When the step in which adsorbed CH$_{2}$CH$_{2}$OH and adsorbed O react to give adsorbed CHCH$_{2}$OH and adsorbed OH on Ru(0001) is calculated with optB88-vdW//rev-vdW-DF2 (remark: not checked against measurements), the reaction energy (each species adsorbed separately) is 0.52 eV.